Simulation summary

formula & symmetry & functional & result \\
\hline
EuRu2As2 & I4/mmm & r2SCAN & worst-axis resistivity scaling figure of merit ρ$_0$ × λ 23.9 ×10⁻¹⁶ Ω m²; spin polarization of the current -13 % \\
Sc4SbS3 & P63/mmc & r2SCAN & worst-axis resistivity scaling figure of merit ρ$_0$ × λ 62.3 ×10⁻¹⁶ Ω m² \\
ZnNi$_2$Y$_3$ & #123 & r2SCAN & worst-axis resistivity scaling figure of merit ρ$_0$ × λ 23.1 ×10⁻¹⁶ Ω m² \\
Ti2VGa2 & P4/mbm & r2SCAN & worst-axis resistivity scaling figure of merit ρ$_0$ × λ 45.4 ×10⁻¹⁶ Ω m² \\
AuPd$_6$Cr & #123 & r2SCAN & worst-axis resistivity scaling figure of merit ρ$_0$ × λ 16.2 ×10⁻¹⁶ Ω m² \\
Zn$_8$Zr & #139 & r2SCAN & worst-axis resistivity scaling figure of merit ρ$_0$ × λ 14.5 ×10⁻¹⁶ Ω m² \\
Cu$_3$NiY$_2$Ge$_4$ & #115 & r2SCAN & worst-axis resistivity scaling figure of merit ρ$_0$ × λ 18.7 ×10⁻¹⁶ Ω m² \\
La2NiZn5 & Cmcm & r2SCAN & worst-axis resistivity scaling figure of merit ρ$_0$ × λ 27.1 ×10⁻¹⁶ Ω m² \\
Hf3Zr6O & Cmc21 & r2SCAN & worst-axis resistivity scaling figure of merit ρ$_0$ × λ 44.5 ×10⁻¹⁶ Ω m² \\
GaPd$_3$Mg$_4$ & #123 & r2SCAN & worst-axis resistivity scaling figure of merit ρ$_0$ × λ 13.7 ×10⁻¹⁶ Ω m² \\
Zr2TaZn & Pmmm & r2SCAN & worst-axis resistivity scaling figure of merit ρ$_0$ × λ 18.7 ×10⁻¹⁶ Ω m² \\
YCa$_3$ & #187 & r2SCAN & worst-axis resistivity scaling figure of merit ρ$_0$ × λ 124 ×10⁻¹⁶ Ω m² \\